{"formula": "amorphous In-Ga-Zn oxide (In:Ga:Zn = 4:1:1)", "case": "O atom (neighbours Zn at 1.94 Å (which has 3 O), In at 2.14 Å (6 O), In at 2.14 Å (6 O); 2.99 Å from the defect) at an O vacancy with one H 2.9 Å away (charge -1; as H on metal; the missing O was bonded to 3 In and 1 Zn; the metals nearest to the vacant site are In at 1.9 Å, In at 2.1 Å, Zn at 2.2 Å, In at 2.2 Å and In at 3.6 Å)", "xc": "r2SCAN meta-GGA", "remark": "such values missed their lab check; a learned potential made the glass; it may ionize in a larger cell; metals trap two of the electrons, and in HSE06 such forms are almost never as stable as charge +1", "¹⁷O quadrupolar coupling constant C_Q [MHz]": 3.02, "quadrupolar asymmetry parameter ηQ": 0.70}
{"formula": "α-cristobalite SiO2(101) surface with 4.9 single silanol groups/nm²", "case": "reaction O-Zr(C5H5)(NMe2)2* + NH3 → O-Zr(NH2)(NMe2)2* + CpH (co-reactant's ligand exchange; following O-H* + ZrCp(NMe2)3 → O-Zr(C5H5)(NMe2)2* + HNMe2; the grafted Zr is bonded to one O of the surface), A_cell = 1.63 nm²", "xc": "HSE06-D3(BJ)//r2SCAN+rVV10 with a ωB97M-V cluster correction", "remark": "not checked against measurements", "reactant adsorption energy (negative if bound) [eV]": -0.66, "energy of the separated products relative to the separated reactants [eV]": 1.06, "E(adsorbed products before desorption) − E(separated reactants) [eV]": 0.52, "energy required to desorb the gaseous product [eV]": 0.54}
{"formula": "magnesium monoxide", "case": "Ge incorporated on the Mg sublattice, total spin moment of 1 μB in the +1 charge state and 0 μB in the 0 charge state", "xc": "r2SCAN meta-GGA", "remark": "one charge is never the lowest (negative U); such values missed their lab check", "Franck–Condon energy EFC in final charge state +1, from the ground-state geometry of initial charge state 0 [eV]": 1.43, "mean number of phonons emitted (Huang–Rhys factor) on relaxing in charge state +1 from the charge 0 geometry": 20, "ħΩ (charge +1, +1/0 configuration coordinate) [meV]": 68, "Franck–Condon energy EFC in final charge state 0, from the ground-state geometry of initial charge state +1 [eV]": 1.56, "mean number of phonons emitted (Huang–Rhys factor) on relaxing in charge state 0 from the charge +1 geometry": 20, "ħΩ (charge 0, +1/0 configuration coordinate) [meV]": 73}
{"formula": "an extra Zr atom in amorphous HfO2", "case": "charge +1, Fermi level at mid-gap, mean over cells' lowest sites", "xc": "HSE06 on r2SCAN geometries", "remark": "not checked against measurements; a learned potential made the glass; charge or spin leaves the guest in some cells", "formation energy with μ_Zr set to the energy of an isolated Zr atom [eV]": -6.25}
{"formula": "amorphous indium gallium zinc oxide with an atomic ratio of In:Ga:Zn = 1:1:4", "case": "O atom (bonded to 1 In and 3 Zn; 3.87 Å from the defect) at interstitial H (charge -1; as a hydroxyl; nearest metals Zn at 2.5 Å, In at 2.6 Å, Zn at 2.9 Å, In at 2.9 Å and Zn at 3.4 Å)", "xc": "LAK on r2SCAN geometries", "remark": "such values missed their lab check; a learned potential made the glass; metals trap two of the electrons, and in HSE06 such forms are almost never as stable as charge +1; includes a lasting rearrangement of the glass", "¹⁷O quadrupolar coupling constant C_Q [MHz]": -2.94}
{"formula": "anatase TiO2", "sg": "I41/amd", "case": "Bi on Ti's site, charge 0, spin 1/2, about D2d symmetry, nucleus: Bi with 6 O at 2.11 to 2.18 Å, part of the defect and with the most spin", "xc": "DD-PBE0 on HSE06 geometries", "remark": "this charge is never the stable one; the isotropic part lacks core polarization", "isotropic ²⁰⁹Bi hyperfine coupling a [MHz]": 27530, "anisotropic ²⁰⁹Bi hyperfine constant b (A∥ = a + 2b) [MHz]": -8.00}
{"formula": "Ti_Co at the Si-terminated CoSi2(111)/β-Si3N4(0001) coincidence interface", "case": "one solute per 0.49 nm² of interface, lattice-matched at 4:1 surface cells with a 0° twist, mismatch strain of -1.2% and -1.2% taken up by Si3N4", "xc": "GGA-PBEsol", "remark": "not checked against measurements; an idealized interface, with no sites tried inside the Si3N4; depends on the coverage, as the cell is narrow", "segregation energy from its most stable form, off the lattice sites beside an empty Co site, in bulk CoSi2 (negative if bound) (most stable site) [eV]": -0.42}
{"formula": "Si vacancy containing 3 extra H near the interface of an amorphous SiO2 film on amorphous InGaZnO4", "case": "distance from interface 1 into the amorphous SiO2: 1.8 Å", "xc": "r2SCAN meta-GGA", "remark": "one site in one model; includes a wider rearrangement of the stack; an unsure charge correction; not checked against measurements", "passivation reaction energy referenced to H2 molecules, with the Fermi level at mid-gap of amorphous InGaZnO4 (negative = exothermic) [eV]": -6.35}